1. an isolated pair of neutral Zr and Xe atoms, lowest electronic state found, positive if the Xe end is positive: scalar-relativistic r2SCAN dipole moment (0.35 Å apart) -1.07 D, dipole moment (0.4 Å apart) -2.44 D, dipole moment (0.45 Å apart) -3.20 D, dipole moment (0.5 Å apart) -3.29 D, dipole moment (0.6 Å apart) -3.23 D, dipole moment (0.7 Å apart) 2.21 D
2. gaseous Fe(CO)3(SMe2), name: tricarbonyl(dimethyl sulfide)iron: ωB97M-V without VV10//ωB97X-D3(BJ) (remark: a ground state's spin is unsure) dipole moment 5.91 D
3. gaseous TiC9ClH16NSi, the monomer of Ti2(C3H9NSi)2(C5H4Me)2Cl2 (C3H9NSi has SMILES C[Si](C)(C)[N-2]), from the crystal with space group P-421c, 4 formula units per primitive cell: rev-vdW-DF2 dipole moment 3.20 D
4. gaseous Se(NMe2)(OH), name: (dimethylamido)(hydroxo)selenium: ωB97M-V without VV10//ωB97X-D3(BJ) dipole moment 1.92 D
5. gaseous CrS, name: chromium monosulfide: ωB97M-V without VV10//ωB97X-D3(BJ) (remark: spin-contaminated) dipole moment 5.87 D
6. gaseous Zr(OMe)3(OtBu): PBE0-D3(BJ) dipole moment 0.26 D, HOMO energy -7.48 eV, theoretical HOMO-LUMO gap 7.17 eV, zero-point energy 653.9 kJ/mol, standard entropy at 298 K 612 J/(mol K), harmonic wavenumber of the strongest infrared band 1214 cm-1
7. gaseous [In(OMe)3]2: PBE0-D3(BJ) dipole moment 1.63 D, HOMO energy -7.44 eV, theoretical HOMO-LUMO gap 5.69 eV, zero-point energy 654.5 kJ/mol, standard entropy at 298 K 715 J/(mol K), harmonic wavenumber of the strongest infrared band 1081 cm-1
8. neutral Si atom interacting with a neutral P atom in vacuum, lowest-energy state found, μ > 0 for P(δ+) polarity: scalar-relativistic r2SCAN dipole moment (1.5 Å apart) -0.98 D, dipole moment (1.6 Å apart) -1.11 D, dipole moment (1.8 Å apart) -1.30 D
9. gaseous HC3N, name: cyanoacetylene: ωB97M-V without VV10//ωB97X-D3(BJ) dipole moment 3.87 D, mean static electronic polarizability 5.96 Å³
10. gaseous Mo(OEt)6: PBE0-D3(BJ) dipole moment 0.16 D, HOMO energy -7.31 eV, theoretical HOMO-LUMO gap 5.04 eV, zero-point energy 1111.8 kJ/mol, standard entropy at 298 K 729 J/(mol K), harmonic wavenumber of the strongest infrared band 628 cm-1
11. gaseous GeFBr3, name: tribromofluorogermane: ωB97M-V without VV10//ωB97X-D3(BJ) dipole moment 1.23 D
12. gaseous Si(GeH3)(OMe)3: PBE0-D3(BJ) dipole moment 1.54 D, HOMO energy -7.64 eV, theoretical HOMO-LUMO gap 7.38 eV, zero-point energy 399.4 kJ/mol, standard entropy at 298 K 497 J/(mol K), harmonic wavenumber of the strongest infrared band 1139 cm-1